Simulation summary

BaSrMgSb2 in Cmc21, temperature: 300, mass of: Sb, mass: 74.9 | Boltzmann equation in r2SCAN+rVV10, with Sb's mass set to 74.9 | mean lattice thermal conductivity at 300 K by the Boltzmann equation in r2SCAN, with one element's mass changed 1.91 W/(m K) | lattice thermal conductivity in its best direction at 300 K by the Boltzmann equation in r2SCAN, with one element's mass changed 2.49 W/(m K) | lattice thermal conductivity in its worst direction at 300 K by the Boltzmann equation in r2SCAN, with one element's mass changed 1.45 W/(m K) | ratio of the best direction's lattice thermal conductivity to the worst's at 300 K by the Boltzmann equation in r2SCAN, with one element's mass changed 1.72 | mean lattice thermal conductivity with one isotope of each element at 300 K by the Boltzmann equation in r2SCAN, with one element's mass changed 1.92 W/(m K) | mean width of the phonons, as a share of their frequency, at 300 K by the Boltzmann equation in r2SCAN, with one element's mass changed 1.67 %
Mg3ZnSe4 in Pmn2_1, temperature: 300, mass of: Zn, mass: 115.0 | Boltzmann equation in r2SCAN+rVV10, with Zn's mass set to 115 | mean lattice thermal conductivity at 300 K by the Boltzmann equation in r2SCAN, with one element's mass changed 7.88 W/(m K) | lattice thermal conductivity in its best direction at 300 K by the Boltzmann equation in r2SCAN, with one element's mass changed 8.30 W/(m K) | lattice thermal conductivity in its worst direction at 300 K by the Boltzmann equation in r2SCAN, with one element's mass changed 7.26 W/(m K) | ratio of the best direction's lattice thermal conductivity to the worst's at 300 K by the Boltzmann equation in r2SCAN, with one element's mass changed 1.14 | mean lattice thermal conductivity with one isotope of each element at 300 K by the Boltzmann equation in r2SCAN, with one element's mass changed 8.31 W/(m K) | mean width of the phonons, as a share of their frequency, at 300 K by the Boltzmann equation in r2SCAN, with one element's mass changed 0.83 %
BeSnP2 in I-42d, temperature: 300, grain: 20, mass of: Be, mass: 24.3 | Boltzmann equation in r2SCAN, with Be's mass set to 24.3 | mean lattice thermal conductivity at 300 K by the Boltzmann equation in r2SCAN, with one element's mass changed 24.91 W/(m K) | lattice thermal conductivity in its best direction at 300 K by the Boltzmann equation in r2SCAN, with one element's mass changed 25.36 W/(m K) | lattice thermal conductivity in its worst direction at 300 K by the Boltzmann equation in r2SCAN, with one element's mass changed 24.01 W/(m K) | ratio of the best direction's lattice thermal conductivity to the worst's at 300 K by the Boltzmann equation in r2SCAN, with one element's mass changed 1.06 | mean lattice thermal conductivity with one isotope of each element at 300 K by the Boltzmann equation in r2SCAN, with one element's mass changed 26.69 W/(m K) | mean width of the phonons, as a share of their frequency, at 300 K by the Boltzmann equation in r2SCAN, with one element's mass changed 0.40 %
Sr2ZnSi2O7 in P-42_1m, temperature: 300, mass of: Zn, mass: 24.3 | Boltzmann equation in r2SCAN, with Zn's mass set to 24.3 | mean lattice thermal conductivity at 300 K by the Boltzmann equation in r2SCAN, with one element's mass changed 2.52 W/(m K) | lattice thermal conductivity in its best direction at 300 K by the Boltzmann equation in r2SCAN, with one element's mass changed 2.73 W/(m K) | lattice thermal conductivity in its worst direction at 300 K by the Boltzmann equation in r2SCAN, with one element's mass changed 2.09 W/(m K) | ratio of the best direction's lattice thermal conductivity to the worst's at 300 K by the Boltzmann equation in r2SCAN, with one element's mass changed 1.31 | mean lattice thermal conductivity with one isotope of each element at 300 K by the Boltzmann equation in r2SCAN, with one element's mass changed 2.53 W/(m K) | mean width of the phonons, as a share of their frequency, at 300 K by the Boltzmann equation in r2SCAN, with one element's mass changed 3.32 %
SnGe3O8 in P3221, temperature: 300, mass of: Sn, mass: 28.1 | Boltzmann equation in r2SCAN, with Sn's mass set to 28.1 | mean lattice thermal conductivity at 300 K by the Boltzmann equation in r2SCAN, with one element's mass changed 2.96 W/(m K) | lattice thermal conductivity in its best direction at 300 K by the Boltzmann equation in r2SCAN, with one element's mass changed 4.69 W/(m K) | lattice thermal conductivity in its worst direction at 300 K by the Boltzmann equation in r2SCAN, with one element's mass changed 2.09 W/(m K) | ratio of the best direction's lattice thermal conductivity to the worst's at 300 K by the Boltzmann equation in r2SCAN, with one element's mass changed 2.24 | mean lattice thermal conductivity with one isotope of each element at 300 K by the Boltzmann equation in r2SCAN, with one element's mass changed 2.99 W/(m K) | mean width of the phonons, as a share of their frequency, at 300 K by the Boltzmann equation in r2SCAN, with one element's mass changed 2.00 %
Ca2OS in Pmmn, temperature: 300, mass of: Ca, mass: 24.3 | Boltzmann equation in r2SCAN, with Ca's mass set to 24.3 | mean lattice thermal conductivity at 300 K by the Boltzmann equation in r2SCAN, with one element's mass changed 8.89 W/(m K) | lattice thermal conductivity in its best direction at 300 K by the Boltzmann equation in r2SCAN, with one element's mass changed 11.72 W/(m K) | lattice thermal conductivity in its worst direction at 300 K by the Boltzmann equation in r2SCAN, with one element's mass changed 5.99 W/(m K) | ratio of the best direction's lattice thermal conductivity to the worst's at 300 K by the Boltzmann equation in r2SCAN, with one element's mass changed 1.96 | mean lattice thermal conductivity with one isotope of each element at 300 K by the Boltzmann equation in r2SCAN, with one element's mass changed 9.04 W/(m K) | mean width of the phonons, as a share of their frequency, at 300 K by the Boltzmann equation in r2SCAN, with one element's mass changed 1.36 %
orthorhombic ZnSiN2, temperature: 300, grain: 20, mass of: Zn, mass: 12.0 | Boltzmann equation in r2SCAN+rVV10, with Zn's mass set to 12 | mean lattice thermal conductivity at 300 K by the Boltzmann equation in r2SCAN, with one element's mass changed 131.33 W/(m K) | lattice thermal conductivity in its best direction at 300 K by the Boltzmann equation in r2SCAN, with one element's mass changed 142.59 W/(m K) | lattice thermal conductivity in its worst direction at 300 K by the Boltzmann equation in r2SCAN, with one element's mass changed 124.85 W/(m K) | ratio of the best direction's lattice thermal conductivity to the worst's at 300 K by the Boltzmann equation in r2SCAN, with one element's mass changed 1.14 | mean lattice thermal conductivity with one isotope of each element at 300 K by the Boltzmann equation in r2SCAN, with one element's mass changed 138.14 W/(m K) | mean width of the phonons, as a share of their frequency, at 300 K by the Boltzmann equation in r2SCAN, with one element's mass changed 0.22 %
chalcopyrite BeSiAs2, temperature: 300, mass of: As, mass: 209.0 | Boltzmann equation in r2SCAN, with As's mass set to 209 | mean lattice thermal conductivity at 300 K by the Boltzmann equation in r2SCAN, with one element's mass changed 106.32 W/(m K) | lattice thermal conductivity in its best direction at 300 K by the Boltzmann equation in r2SCAN, with one element's mass changed 106.49 W/(m K) | lattice thermal conductivity in its worst direction at 300 K by the Boltzmann equation in r2SCAN, with one element's mass changed 105.98 W/(m K) | ratio of the best direction's lattice thermal conductivity to the worst's at 300 K by the Boltzmann equation in r2SCAN, with one element's mass changed 1.00 | mean lattice thermal conductivity with one isotope of each element at 300 K by the Boltzmann equation in r2SCAN, with one element's mass changed 106.77 W/(m K) | mean width of the phonons, as a share of their frequency, at 300 K by the Boltzmann equation in r2SCAN, with one element's mass changed 0.18 %
NdYCl3 in C2/m, temperature: 300, mass of: Cl, mass: 126.9 | Boltzmann equation in r2SCAN+rVV10, with Cl's mass set to 126.9 | mean lattice thermal conductivity at 300 K by the Boltzmann equation in r2SCAN, with one element's mass changed 2.24 W/(m K) | lattice thermal conductivity in its best direction at 300 K by the Boltzmann equation in r2SCAN, with one element's mass changed 3.45 W/(m K) | lattice thermal conductivity in its worst direction at 300 K by the Boltzmann equation in r2SCAN, with one element's mass changed 1.19 W/(m K) | ratio of the best direction's lattice thermal conductivity to the worst's at 300 K by the Boltzmann equation in r2SCAN, with one element's mass changed 2.90 | mean lattice thermal conductivity with one isotope of each element at 300 K by the Boltzmann equation in r2SCAN, with one element's mass changed 2.28 W/(m K) | mean width of the phonons, as a share of their frequency, at 300 K by the Boltzmann equation in r2SCAN, with one element's mass changed 1.61 %
MgCd3Te4 in I-42m, temperature: 300, mass of: Cd, mass: 171.2 | Boltzmann equation in r2SCAN, with Cd's mass set to 171.2 | mean lattice thermal conductivity at 300 K by the Boltzmann equation in r2SCAN, with one element's mass changed 3.45 W/(m K) | lattice thermal conductivity in its best direction at 300 K by the Boltzmann equation in r2SCAN, with one element's mass changed 3.51 W/(m K) | lattice thermal conductivity in its worst direction at 300 K by the Boltzmann equation in r2SCAN, with one element's mass changed 3.33 W/(m K) | ratio of the best direction's lattice thermal conductivity to the worst's at 300 K by the Boltzmann equation in r2SCAN, with one element's mass changed 1.06 | mean lattice thermal conductivity with one isotope of each element at 300 K by the Boltzmann equation in r2SCAN, with one element's mass changed 3.49 W/(m K) | mean width of the phonons, as a share of their frequency, at 300 K by the Boltzmann equation in r2SCAN, with one element's mass changed 2.00 %
ZnBe2Te3 in Cc, temperature: 300, mass of: Be, mass: 27.0 | Boltzmann equation in r2SCAN, with Be's mass set to 27 | mean lattice thermal conductivity at 300 K by the Boltzmann equation in r2SCAN, with one element's mass changed 17.00 W/(m K) | lattice thermal conductivity in its best direction at 300 K by the Boltzmann equation in r2SCAN, with one element's mass changed 17.96 W/(m K) | lattice thermal conductivity in its worst direction at 300 K by the Boltzmann equation in r2SCAN, with one element's mass changed 15.84 W/(m K) | ratio of the best direction's lattice thermal conductivity to the worst's at 300 K by the Boltzmann equation in r2SCAN, with one element's mass changed 1.13 | mean lattice thermal conductivity with one isotope of each element at 300 K by the Boltzmann equation in r2SCAN, with one element's mass changed 18.12 W/(m K) | mean width of the phonons, as a share of their frequency, at 300 K by the Boltzmann equation in r2SCAN, with one element's mass changed 0.56 %
Zn4SeS3 in P-43m, temperature: 300, mass of: Se, mass: 32.1 | Boltzmann equation in r2SCAN+rVV10, with Se's mass set to 32.1 | mean lattice thermal conductivity at 300 K by the Boltzmann equation in r2SCAN, with one element's mass changed 32.79 W/(m K) | lattice thermal conductivity in its best direction at 300 K by the Boltzmann equation in r2SCAN, with one element's mass changed 32.79 W/(m K) | lattice thermal conductivity in its worst direction at 300 K by the Boltzmann equation in r2SCAN, with one element's mass changed 32.79 W/(m K) | ratio of the best direction's lattice thermal conductivity to the worst's at 300 K by the Boltzmann equation in r2SCAN, with one element's mass changed 1.00 | mean lattice thermal conductivity with one isotope of each element at 300 K by the Boltzmann equation in r2SCAN, with one element's mass changed 36.43 W/(m K) | mean width of the phonons, as a share of their frequency, at 300 K by the Boltzmann equation in r2SCAN, with one element's mass changed 1.54 %
Zn3SeS2 in Cc, temperature: 300, mass of: Se, mass: 32.1 | Boltzmann equation in r2SCAN, with Se's mass set to 32.1 | mean lattice thermal conductivity at 300 K by the Boltzmann equation in r2SCAN, with one element's mass changed 28.48 W/(m K) | lattice thermal conductivity in its best direction at 300 K by the Boltzmann equation in r2SCAN, with one element's mass changed 30.05 W/(m K) | lattice thermal conductivity in its worst direction at 300 K by the Boltzmann equation in r2SCAN, with one element's mass changed 27.29 W/(m K) | ratio of the best direction's lattice thermal conductivity to the worst's at 300 K by the Boltzmann equation in r2SCAN, with one element's mass changed 1.10 | mean lattice thermal conductivity with one isotope of each element at 300 K by the Boltzmann equation in r2SCAN, with one element's mass changed 30.91 W/(m K) | mean width of the phonons, as a share of their frequency, at 300 K by the Boltzmann equation in r2SCAN, with one element's mass changed 1.77 %
HgZnSi2As4 in I-4, temperature: 300, mass of: Hg, mass: 112.4 | Boltzmann equation in r2SCAN+rVV10, with Hg's mass set to 112.4 | mean lattice thermal conductivity at 300 K by the Boltzmann equation in r2SCAN, with one element's mass changed 6.27 W/(m K) | lattice thermal conductivity in its best direction at 300 K by the Boltzmann equation in r2SCAN, with one element's mass changed 6.78 W/(m K) | lattice thermal conductivity in its worst direction at 300 K by the Boltzmann equation in r2SCAN, with one element's mass changed 5.25 W/(m K) | ratio of the best direction's lattice thermal conductivity to the worst's at 300 K by the Boltzmann equation in r2SCAN, with one element's mass changed 1.29 | mean lattice thermal conductivity with one isotope of each element at 300 K by the Boltzmann equation in r2SCAN, with one element's mass changed 6.39 W/(m K) | mean width of the phonons, as a share of their frequency, at 300 K by the Boltzmann equation in r2SCAN, with one element's mass changed 1.03 %
Mg2AlAsN4 in Pmn2_1, temperature: 300, mass of: As, mass: 31.0 | Boltzmann equation in r2SCAN, with As's mass set to 31 | mean lattice thermal conductivity at 300 K by the Boltzmann equation in r2SCAN, with one element's mass changed 76.81 W/(m K) | lattice thermal conductivity in its best direction at 300 K by the Boltzmann equation in r2SCAN, with one element's mass changed 88.49 W/(m K) | lattice thermal conductivity in its worst direction at 300 K by the Boltzmann equation in r2SCAN, with one element's mass changed 59.11 W/(m K) | ratio of the best direction's lattice thermal conductivity to the worst's at 300 K by the Boltzmann equation in r2SCAN, with one element's mass changed 1.50 | mean lattice thermal conductivity with one isotope of each element at 300 K by the Boltzmann equation in r2SCAN, with one element's mass changed 80.90 W/(m K) | mean width of the phonons, as a share of their frequency, at 300 K by the Boltzmann equation in r2SCAN, with one element's mass changed 0.38 %
AgZn2InTe4 in I-42m, temperature: 300, mass of: Ag, mass: 63.5 | Boltzmann equation in r2SCAN, with Ag's mass set to 63.5 | mean lattice thermal conductivity at 300 K by the Boltzmann equation in r2SCAN, with one element's mass changed 5.04 W/(m K) | lattice thermal conductivity in its best direction at 300 K by the Boltzmann equation in r2SCAN, with one element's mass changed 5.13 W/(m K) | lattice thermal conductivity in its worst direction at 300 K by the Boltzmann equation in r2SCAN, with one element's mass changed 4.86 W/(m K) | ratio of the best direction's lattice thermal conductivity to the worst's at 300 K by the Boltzmann equation in r2SCAN, with one element's mass changed 1.06 | mean lattice thermal conductivity with one isotope of each element at 300 K by the Boltzmann equation in r2SCAN, with one element's mass changed 5.10 W/(m K) | mean width of the phonons, as a share of their frequency, at 300 K by the Boltzmann equation in r2SCAN, with one element's mass changed 1.60 %
B3 MgTe, temperature: 300, mass of: Mg, mass: 112.4 | Boltzmann equation in r2SCAN, with Mg's mass set to 112.4 | mean lattice thermal conductivity at 300 K by the Boltzmann equation in r2SCAN, with one element's mass changed 9.21 W/(m K) | lattice thermal conductivity in its best direction at 300 K by the Boltzmann equation in r2SCAN, with one element's mass changed 9.21 W/(m K) | lattice thermal conductivity in its worst direction at 300 K by the Boltzmann equation in r2SCAN, with one element's mass changed 9.21 W/(m K) | ratio of the best direction's lattice thermal conductivity to the worst's at 300 K by the Boltzmann equation in r2SCAN, with one element's mass changed 1.00 | mean lattice thermal conductivity with one isotope of each element at 300 K by the Boltzmann equation in r2SCAN, with one element's mass changed 9.63 W/(m K) | mean width of the phonons, as a share of their frequency, at 300 K by the Boltzmann equation in r2SCAN, with one element's mass changed 1.20 %
MgHgTe2 in I-42d, temperature: 300, mass of: Mg, mass: 200.6 | Boltzmann equation in r2SCAN+rVV10, with Mg's mass set to 200.6 | mean lattice thermal conductivity at 300 K by the Boltzmann equation in r2SCAN, with one element's mass changed 0.93 W/(m K) | lattice thermal conductivity in its best direction at 300 K by the Boltzmann equation in r2SCAN, with one element's mass changed 0.97 W/(m K) | lattice thermal conductivity in its worst direction at 300 K by the Boltzmann equation in r2SCAN, with one element's mass changed 0.92 W/(m K) | ratio of the best direction's lattice thermal conductivity to the worst's at 300 K by the Boltzmann equation in r2SCAN, with one element's mass changed 1.06 | mean lattice thermal conductivity with one isotope of each element at 300 K by the Boltzmann equation in r2SCAN, with one element's mass changed 0.94 W/(m K) | mean width of the phonons, as a share of their frequency, at 300 K by the Boltzmann equation in r2SCAN, with one element's mass changed 3.51 %
Ag2CdGeTe4 in I-4, temperature: 300, grain: 20, mass of: Ag, mass: 63.5 | Boltzmann equation in r2SCAN+rVV10, with Ag's mass set to 63.5 | mean lattice thermal conductivity at 300 K by the Boltzmann equation in r2SCAN, with one element's mass changed 0.97 W/(m K) | lattice thermal conductivity in its best direction at 300 K by the Boltzmann equation in r2SCAN, with one element's mass changed 0.98 W/(m K) | lattice thermal conductivity in its worst direction at 300 K by the Boltzmann equation in r2SCAN, with one element's mass changed 0.95 W/(m K) | ratio of the best direction's lattice thermal conductivity to the worst's at 300 K by the Boltzmann equation in r2SCAN, with one element's mass changed 1.03 | mean lattice thermal conductivity with one isotope of each element at 300 K by the Boltzmann equation in r2SCAN, with one element's mass changed 0.98 W/(m K) | mean width of the phonons, as a share of their frequency, at 300 K by the Boltzmann equation in r2SCAN, with one element's mass changed 5.09 %
Zn3BeS4 in R3m, temperature: 300, mass of: Be, mass: 65.4 | Boltzmann equation in r2SCAN, with Be's mass set to 65.4 | mean lattice thermal conductivity at 300 K by the Boltzmann equation in r2SCAN, with one element's mass changed 14.41 W/(m K) | lattice thermal conductivity in its best direction at 300 K by the Boltzmann equation in r2SCAN, with one element's mass changed 15.86 W/(m K) | lattice thermal conductivity in its worst direction at 300 K by the Boltzmann equation in r2SCAN, with one element's mass changed 13.68 W/(m K) | ratio of the best direction's lattice thermal conductivity to the worst's at 300 K by the Boltzmann equation in r2SCAN, with one element's mass changed 1.16 | mean lattice thermal conductivity with one isotope of each element at 300 K by the Boltzmann equation in r2SCAN, with one element's mass changed 15.06 W/(m K) | mean width of the phonons, as a share of their frequency, at 300 K by the Boltzmann equation in r2SCAN, with one element's mass changed 1.87 %
orthorhombic Sr2Ge in Pnma, temperature: 300, mass of: Ge, mass: 12.0 | Boltzmann equation in r2SCAN, with Ge's mass set to 12 | mean lattice thermal conductivity at 300 K by the Boltzmann equation in r2SCAN, with one element's mass changed 1.66 W/(m K) | lattice thermal conductivity in its best direction at 300 K by the Boltzmann equation in r2SCAN, with one element's mass changed 1.83 W/(m K) | lattice thermal conductivity in its worst direction at 300 K by the Boltzmann equation in r2SCAN, with one element's mass changed 1.52 W/(m K) | ratio of the best direction's lattice thermal conductivity to the worst's at 300 K by the Boltzmann equation in r2SCAN, with one element's mass changed 1.20 | mean lattice thermal conductivity with one isotope of each element at 300 K by the Boltzmann equation in r2SCAN, with one element's mass changed 1.68 W/(m K) | mean width of the phonons, as a share of their frequency, at 300 K by the Boltzmann equation in r2SCAN, with one element's mass changed 2.34 %
Ba3Ga4O9 in P-1, temperature: 300, mass of: Ba, mass: 87.6 | Boltzmann equation in r2SCAN, with Ba's mass set to 87.6 | mean lattice thermal conductivity at 300 K by the Boltzmann equation in r2SCAN, with one element's mass changed 1.70 W/(m K) | lattice thermal conductivity in its best direction at 300 K by the Boltzmann equation in r2SCAN, with one element's mass changed 1.94 W/(m K) | lattice thermal conductivity in its worst direction at 300 K by the Boltzmann equation in r2SCAN, with one element's mass changed 1.55 W/(m K) | ratio of the best direction's lattice thermal conductivity to the worst's at 300 K by the Boltzmann equation in r2SCAN, with one element's mass changed 1.25 | mean lattice thermal conductivity with one isotope of each element at 300 K by the Boltzmann equation in r2SCAN, with one element's mass changed 1.70 W/(m K) | mean width of the phonons, as a share of their frequency, at 300 K by the Boltzmann equation in r2SCAN, with one element's mass changed 3.17 %
BaMgCoN2 in C2/m, temperature: 300, mass of: Mg, mass: 63.0 | Boltzmann equation in r2SCAN, with Mg's mass set to 63 (remark: without scattering by spins) | mean lattice thermal conductivity at 300 K by the Boltzmann equation in r2SCAN, with one element's mass changed 4.20 W/(m K) | lattice thermal conductivity in its best direction at 300 K by the Boltzmann equation in r2SCAN, with one element's mass changed 5.41 W/(m K) | lattice thermal conductivity in its worst direction at 300 K by the Boltzmann equation in r2SCAN, with one element's mass changed 3.03 W/(m K) | ratio of the best direction's lattice thermal conductivity to the worst's at 300 K by the Boltzmann equation in r2SCAN, with one element's mass changed 1.78 | mean lattice thermal conductivity with one isotope of each element at 300 K by the Boltzmann equation in r2SCAN, with one element's mass changed 4.23 W/(m K) | lattice thermal conductivity along a at 300 K by the Boltzmann equation in r2SCAN, with one element's mass changed 3.08 W/(m K)
BeZnSi2As4 in I-4, temperature: 300, mass of: Zn, mass: 112.4 | Boltzmann equation in r2SCAN, with Zn's mass set to 112.4 | mean lattice thermal conductivity at 300 K by the Boltzmann equation in r2SCAN, with one element's mass changed 26.16 W/(m K) | lattice thermal conductivity in its best direction at 300 K by the Boltzmann equation in r2SCAN, with one element's mass changed 27.67 W/(m K) | lattice thermal conductivity in its worst direction at 300 K by the Boltzmann equation in r2SCAN, with one element's mass changed 23.16 W/(m K) | ratio of the best direction's lattice thermal conductivity to the worst's at 300 K by the Boltzmann equation in r2SCAN, with one element's mass changed 1.19 | mean lattice thermal conductivity with one isotope of each element at 300 K by the Boltzmann equation in r2SCAN, with one element's mass changed 27.92 W/(m K) | mean width of the phonons, as a share of their frequency, at 300 K by the Boltzmann equation in r2SCAN, with one element's mass changed 0.43 %